At the rev-vdW-DF2 on r2SCAN+rVV10 geometries level, one Sn atom on free-standing pristine monolayer h-BN (remark: the same calculation in r2SCAN+rVV10 missed its lab check) shows a binding energy at the most stable site, relative to the free atom (positive = bound) of 0.52 eV and an energy at the penetration transition state, referenced to the free atom of 7.88 eV.

At the r2SCAN on HSE06 geometries level, a P–B defect pair (P_Si–B_Si) in alpha-quartz SiO2 (charge +1, spin 1/2, about C1 symmetry, nucleus: Si with 4 O at 1.59 to 1.67 Å, 1.67 Å from the atom with the most spin) (remark: the isotropic part lacks core polarization) shows an isotropic part of the ²⁹Si hyperfine tensor of 19.0 MHz and an anisotropic ²⁹Si hyperfine constant b (A∥ = a + 2b) of -0.51 MHz.

According to optB88-vdW//r2SCAN+rVV10, the reaction CoCp2 → Co(C5H5)* + C5H5* (CoCp2 = bis(cyclopentadienyl)cobalt) at a full inhibitor layer of (dimethylamino)trimethylsilane (bound by SiMe3(NMe2) → SiC5H14N* + ½ H2; 2.0 per nm²), less one molecule per cell, on clean cobalt (0001) surface (surface cell area 1.47 nm²) (remark: not checked against measurements; the inhibitors move aside, over an unknown barrier) has a reaction energy before product desorption, relative to the separated reactants of -2.13 eV.

At the PBE0-D3(BJ)//ωB97X-D3(BJ) level, the gas-phase dissociation TiCl2(NMe2)2 → TiCl2(NMe2) + NMe2 (remark: not checked against measurements) shows a bond dissociation energy at 0 K of 3.04 eV.

At the r2SCAN+rVV10 level, monoclinic (P21/c) ZrO2 with S on 3.12% of the anion sites (σ = 0, Zr32O62S2 supercell) shows an average effective coordination number of Zr of 6.6, a mean bond length at Zr sites of 2.152 Å, an average effective coordination number of O of 3.4, a mean bond length at O sites of 2.149 Å, an average effective coordination number of S of 3.6 and a mean bond length at S sites of 2.536 Å.

According to LAK on r2SCAN geometries, an O atom (bonded to 1 In and 2 Zn; 2.66 Å from the defect) at interstitial H (charge -1; as H on metal; nearest metals In at 1.8 Å, Zn at 1.8 Å, In at 3.0 Å, Zn at 3.1 Å and Zn at 3.2 Å) in amorphous phase of In-Ga-Zn-O with 2:1:2 cation stoichiometry (remark: such values missed their lab check; a learned potential made the glass; usually not the lowest form at this charge) has a ¹⁷O QCC (C_Q) of 4.77 MHz.

According to rev-vdW-DF2//r2SCAN+rVV10, the etch step HF(g) → F (on 1 W) + H (on 2 W) (HF breaking its H-F bond) on clean (110) surface of tungsten (1.13 nm² supercell) (remark: not checked against measurements) has an adsorption energy E_ads prior to reaction, with negative values for exothermic adsorption of -0.30 eV and a product energy with respect to the separated reactants of -1.80 eV.

According to rev-vdW-DF2//r2SCAN+rVV10, the reaction N-H* + MoO2Cl2 → N-MoO2Cl* + HCl at a full inhibitor layer of hexafluoroacetylacetone (enol) (bound by Hhfac + NH2* → C5HO2F6* + NH3; 1.7 per nm²), less one molecule per cell, on amorphous Si3N4 with 4.3 NH2 and 4.3 NH per nm² (1.16 nm² cell) (remark: not checked against measurements; from a constrained structure, not a true saddle; its edge-sharing tetrahedra may be unusually reactive; one patch of a glass that a learned potential made; the slab has a lower form) has a TS energy relative to separated reactants of 0.06 eV and an energy barrier with respect to the adsorbed state of 1.04 eV.